DFT results

According to TASK on r2SCAN+rVV10 geometries, a shorted Hf₀.₅Zr₀.₅O₂ FeCAP (Pca21 phase, (001) orientation) with TiN(110) on both sides (8 cation layers, ordered alloy, rock-salt TiN strained to match the film, abrupt interfaces, single domain, polarization referenced to cubic fluorite) (remark: not checked against measurements) has a normal component of the electric field within the film (negative if directed against the polarisation) of -8.2 MV/cm. At the PBEsol on r2SCAN+rVV10 geometries level, an orthorhombic (Pca2_1) Hf₀.₅Zr₀.₅O₂(001) ferroelectric capacitor with Mo(110) electrodes at zero bias (8-cation-layer monodomain film, cation-ordered, sharp interfaces, bcc Mo electrodes strained to the film lattice, 1/2 excess F per terminal cation at the top interface, P referenced to cubic fluorite and directed toward the top electrode) (remark: not checked against measurements) shows a normal component of the electric field within the film (negative if directed against the polarisation) of 1.5 MV/cm. At the LDA on r2SCAN+rVV10 geometries level, an orthorhombic (Pca2_1) ZrO₂(001) ferroelectric capacitor with Ag(111) electrodes at zero bias (8 cation layers, mismatch taken up by straining the fcc Ag, abrupt interfaces, no domain walls, P = 0 taken at cubic fluorite) (remark: not checked against measurements; the electrode is strained by up to 5.3%) shows a normal component of the electric field within the film (negative if directed against the polarisation) of -0.4 MV/cm. According to TASK on r2SCAN+rVV10 geometries, an orthorhombic (Pca2_1) ZrO₂(001) ferroelectric capacitor with W(110) electrodes at zero bias (8 cation planes thick, bcc W strained to fit the film, abrupt single-domain model, polarization counted from cubic fluorite, with 1/2 O added for each outermost cation at its top interface, polarized away from the top interface) (remark: not checked against measurements) has a normal component of the electric field within the film (negative if directed against the polarisation) of 2.4 MV/cm. At the PBEsol on r2SCAN+rVV10 geometries level, a ferroelectric Pca2_1 Hf₀.₅Zr₀.₅O₂(001) film sandwiched between O-terminated IrO₂(100) electrodes under short-circuit conditions (8 cation planes thick, ordered alloy, rutile IrO2 strained to fit the film, abrupt single-domain model, polarization counted from cubic fluorite, with 1/2 O removed and 1/2 F added for each outermost cation at its top interface, polarized away from the top interface) (remark: not checked against measurements) shows a normal component of the electric field within the film (negative if directed against the polarisation) of -6.3 MV/cm.